According to DFT-PBEsol, Ba1 Ga3 In1 (space group I-4m2) (+3% biaxial strain parallel to (001), zero out-of-plane strain) has a lowest optical-branch frequency at the BZ center (negative for an imaginary mode) of 49.74 cm-1. According to DFT-PBEsol, Bi1 La1 Na2 S4 (space group P2/m) has a bulk modulus B_0 of 42 GPa. According to DFT (LDA), Se2 Sn7 Te5 (space group C2/m) (shear strain of +3% between the [100] and [010] directions) has a total energy per atom referenced to zero strain of 4.789 meV atom⁻¹ and a shear stress component of 1.762 GPa. According to PET-OMat-S (machine-learned potential), Al2 As1 Ga1 Sb2 (space group P3m1) has a Hill-averaged shear modulus G_H of 29.79 GPa, a Hill-averaged Young's modulus of 74.79 GPa, a C11 of 93.62 GPa, a C12 of 35.30 GPa, a C13 of 21.84 GPa and a C33 of 112.8 GPa. According to DFT-r2SCAN, Ag2 Cd1 S2 Si1 Te2 (space group Fmm2) has a formation energy of -0.36 eV/atom. At the SOGGA11 level, Ag1 Cd1 Cu1 (space group I4mm) shows a DOS within ~0.2 eV of E_F of 0.296 states/eV per atom and a ⟨v_F⟩ of 11.81 10⁵ m/s. According to r2SCAN+D4, Ca1 F1 H1 O1 (space group R3m) (+1.6% biaxial strain parallel to (0001), zero out-of-plane strain) has a theoretical E_g (direct) of 5.448 eV. According to DFT (LDA), As1 Ge1 Te2 Ti2 (space group P-4m2) (at the lattice parameters of Ti2SiAsTe2) has a DOS within ~0.2 eV of E_F of 0.387 states/eV per atom.